Computed values

formula; symmetry; system; method; result
RbNaS; P4/nmm; electrons; r2SCAN+SOC; "300 K Seebeck coefficient when doped to 1e+18 carriers per cubic centimeter -341 uV/K; 300 K Seebeck coefficient when doped to 1e+19 carriers per cubic centimeter -158 uV/K; 300 K Seebeck coefficient when doped to 1e+20 carriers per cubic centimeter -44 uV/K"
tin(II) sulfide; Cmcm; electron transport; HSE06+SOC; "300 K Seebeck coefficient when doped to 1e+18 carriers per cubic centimeter -455 uV/K; 300 K Seebeck coefficient when doped to 1e+19 carriers per cubic centimeter -261 uV/K; 300 K Seebeck coefficient when doped to 1e+20 carriers per cubic centimeter -97 uV/K; 300 K Seebeck coefficient when doped to 1e+21 carriers per cubic centimeter -32 uV/K"
CuGaSnSe4; I-4; electrons; HSE06+SOC; "300 K Seebeck coefficient when doped to 1e+18 carriers per cubic centimeter -264 uV/K; 300 K Seebeck coefficient when doped to 1e+19 carriers per cubic centimeter -103 uV/K; 300 K Seebeck coefficient when doped to 1e+20 carriers per cubic centimeter -56 uV/K"
InTaO4; C2/m; electrons; HSE06+SOC; "300 K Seebeck coefficient when doped to 1e+18 carriers per cubic centimeter -446 uV/K; 300 K Seebeck coefficient when doped to 1e+19 carriers per cubic centimeter -253 uV/K; 300 K Seebeck coefficient when doped to 1e+20 carriers per cubic centimeter -93 uV/K; 300 K Seebeck coefficient when doped to 1e+21 carriers per cubic centimeter -26 uV/K"
C3H4AgN3; Pna21; electrons; r2SCAN+SOC; "300 K Seebeck coefficient when doped to 1e+18 carriers per cubic centimeter -537 uV/K; 300 K Seebeck coefficient when doped to 1e+19 carriers per cubic centimeter -341 uV/K; 300 K Seebeck coefficient when doped to 1e+20 carriers per cubic centimeter -166 uV/K; 300 K Seebeck coefficient when doped to 1e+21 carriers per cubic centimeter -83 uV/K"
LaKO2; R-3m; electron transport; HSE06+SOC; "300 K Seebeck coefficient when doped to 1e+18 carriers per cubic centimeter -562 uV/K; 300 K Seebeck coefficient when doped to 1e+19 carriers per cubic centimeter -365 uV/K; 300 K Seebeck coefficient when doped to 1e+20 carriers per cubic centimeter -178 uV/K; 300 K Seebeck coefficient when doped to 1e+21 carriers per cubic centimeter -52 uV/K"
o-lithium tetrahydroborate; -; electron transport; HSE06+SOC; "300 K Seebeck coefficient when doped to 1e+18 carriers per cubic centimeter -704 uV/K; 300 K Seebeck coefficient when doped to 1e+19 carriers per cubic centimeter -505 uV/K; 300 K Seebeck coefficient when doped to 1e+20 carriers per cubic centimeter -310 uV/K; 300 K Seebeck coefficient when doped to 1e+21 carriers per cubic centimeter -131 uV/K"
MgZnSi2As4; I-4; holes; r2SCAN+SOC; "300 K Seebeck coefficient when doped to 1e+18 carriers per cubic centimeter 398 uV/K; 300 K Seebeck coefficient when doped to 1e+19 carriers per cubic centimeter 226 uV/K; 300 K Seebeck coefficient when doped to 1e+20 carriers per cubic centimeter 122 uV/K; 300 K Seebeck coefficient when doped to 1e+21 carriers per cubic centimeter 51 uV/K"